crystal & space group & method & elastic stiffness constant C$_{44}$ [GPa] & Poisson's ratio (Hill) & speed of sound (longitudinal, polycrystalline) [km/s] & speed of sound (shear waves, polycrystal) [km/s] & θ$_{D}$ from the mean sound velocity [K] \\
\hline
ordered GeSe$_{0.25}$Te$_{0.75}$ & P4/mmm, No. 123 & MACE-MPA-0 (machine-learned potential) & 16.82 & 0.247 & 3.945 & 2.287 & 255.2 \\
ScGaAl$_{2}$S$_{6}$ & R3, No. 146 & PET-MAD-S 1.6 (machine-learned potential) & 37.76 & 0.317 & 6.714 & 3.477 & 438.1 \\